Simulation summary

Calculations on a MgLaNi$_{2}$P$_{2}$(11$\bar{2}$0) slab in P$\bar{3}$m1, #164 (5.9 Å film) with r2SCAN yield a near-Fermi-level density of states (DOS, window half-width ≈ 0.2 eV) of 0.510 states/eV per atom. With PBEsol, we obtain for a Ru$_{2}$CuAl$_{3}$(010) slab in Cmmm, #65 (18.7 Å film) a near-Fermi-level density of states (DOS, window half-width ≈ 0.2 eV) of 0.354 states/eV per atom. Calculations on a NbPt$_{6}$Ni$_{2}$(100) slab in C2/m, #12 (5.5 Å film) with HSE06 yield a near-Fermi-level density of states (DOS, window half-width ≈ 0.2 eV) of 0.511 states/eV per atom. With r2SCAN+SOC, we obtain for the (001) surface of Ag3Te2 in P-421m (15.4 Å film) a near-Fermi-level density of states (DOS, window half-width ≈ 0.2 eV) of 0.640 states/eV per atom. Calculations on a V$_{8}$Ru(101) slab in I4/mmm, #139 (11.2 Å film) with PBEsol yield a near-Fermi-level density of states (DOS, window half-width ≈ 0.2 eV) of 1.205 states/eV per atom. With PBEsol, we obtain for Sc$_{3}$S$_{2}$ in R$\bar{3}$m, #166 a near-Fermi-level density of states (DOS, window half-width ≈ 0.2 eV) of 0.956 states/eV per atom, a shear modulus (VRH average) of 47.96 GPa, a polycrystalline Young's modulus (Hill) of 122.0 GPa, a second-order elastic constant C$_{11}$ of 160.6 GPa, a second-order elastic constant C$_{12}$ of 35.24 GPa and a second-order elastic constant C$_{13}$ of 64.36 GPa. With PBEsol, we obtain for a TiMnGaC(10$\bar{1}$0) slab in P6$_{3}$mc, #186 (12.8 Å film) a near-Fermi-level density of states (DOS, window half-width ≈ 0.2 eV) of 0.655 states/eV per atom and a degree of spin polarisation around E$_{F}$ of -8.80 %. Calculations on a freestanding sheet of ordered Hf$_{0.6}$Ti$_{0.4}$Se$_{1.6}$Te$_{0.4}$ in Cm, #8 (2 layers) with rVV10 yield a near-Fermi-level density of states (DOS, window half-width ≈ 0.2 eV) of 0.265 states/eV per atom. With r2SCAN, we obtain for the (110) surface of BaSr2In3 in P4/mmm (8.6 Å film) a near-Fermi-level density of states (DOS, window half-width ≈ 0.2 eV) of 0.841 states/eV per atom. Calculations on VTlF$_{2}$ in R$\bar{3}$m, #166 with HSE06 yield a near-Fermi-level density of states (DOS, window half-width ≈ 0.2 eV) of 0.159 states/eV per atom, a degree of spin polarisation around E$_{F}$ of 0.98 % and a highest spin magnetic moment among all atomic sites of 2.457 μB. Calculations on a HfVGe(001) slab in P4/nmm, #129 (14.4 Å film) with WC yield a near-Fermi-level density of states (DOS, window half-width ≈ 0.2 eV) of 1.009 states/eV per atom. With HSE06, we obtain for the (110) surface of YScIrZn in F-43m (7.1 Å film) a near-Fermi-level density of states (DOS, window half-width ≈ 0.2 eV) of 0.580 states/eV per atom. With BEEF-vdW, we obtain for a La$_{2}$NiGa$_{6}$(111) slab in Fm$\bar{3}$m, #225 (5.1 Å film) a near-Fermi-level density of states (DOS, window half-width ≈ 0.2 eV) of 0.719 states/eV per atom. With PBEsol, we obtain for a (100)-cut slab of CaPdAuGa$_{2}$ (about 8 Å thick (on the ordered crystal's own axes)) (remark: doubtful) a near-Fermi-level density of states (DOS, window half-width ≈ 0.2 eV) of 0.645 states/eV per atom. Calculations on Ca2MgIn6 in P-3m1 with HSE12s (remark: doubtful) yield a near-Fermi-level density of states (DOS, window half-width ≈ 0.2 eV) of 0.336 states/eV per atom. With AM05, we obtain for a Ba$_{2}$O(100) slab in P4/nmm, #129 (10.1 Å film) (remark: doubtful) a near-Fermi-level density of states (DOS, window half-width ≈ 0.2 eV) of 0.857 states/eV per atom.